Q: What does HSE give for w-ZnO with 25% Mg on the cation sublattice, ordered as complete columns parallel to c (fully relaxed Zn$_{36}$Mg$_{12}$O$_{48}$ supercell) (remark: this method missed its lab check)?
A: The calculated energy gap (counting any defect levels) is 3.1 eV.

Q: What does r²SCAN give for Ga$_{0.75}$Sc$_{0.25}$N, layered hexagonal, buckling suppressed by constraint, In dopant on 2.08% of cation sites (stress-free, Ga$_{35}$Sc$_{12}$InN$_{48}$ SQS supercell, one configuration) (remark: the same calculation in HSE06 missed its lab check)?
A: The calculated energy gap (counting any defect levels) is 2.0 eV.

Q: What does HSE06 on r2SCAN+rVV10 geometries give for GaN, layered hexagonal, buckling suppressed by constraint, In dopant on 25% of cation sites (stress-free, Ga$_{36}$In$_{12}$N$_{48}$ SQS supercell, one configuration) (remark: this method missed its lab check)?
A: The calculated energy gap (counting any defect levels) is 2.1 eV.

Q: What does HSE06 on r2SCAN+rVV10 geometries give for layered hexagonal (held flat) GaN with In on 4.17% of the cation sites (stress-free, one quasi-random Ga46In2N48 cell) (remark: this method missed its lab check)?
A: The calculated energy gap (counting any defect levels) is 2.6 eV.